First-principles data

- SrZn$_{2}$Si$_{2}$O$_{7}$ (Cmcm): r2SCAN net magnetization 0.00 Bohr magnetons per atom